r2SCAN run on AgInTi2Zr4 (Pm, #6) finished: mean distance from Zr to its 14 nearest neighbours = 3.178 Å, mean distance from Ti to its 14 nearest neighbours = 3.167 Å
r2SCAN run on Au3Cu3Hf3Ti2Zr (Cmm2, #35) finished: mean distance from Zr to its 14 nearest neighbours = 3.065 Å
r2SCAN run on Au3Mn2Nb3Ti3Zr (Cmm2, #35) finished: mean distance from Zr to its 14 nearest neighbours = 3.035 Å